Computed values

| Compound | Symmetry | Theory | Theoretical volume deformation potential of the minimum direct band gap [eV] |
|---|---|---|---|
| Ag<sub>2</sub>In<sub>2</sub>SnS<sub>6</sub> | #12 | r2SCAN | 13.2 |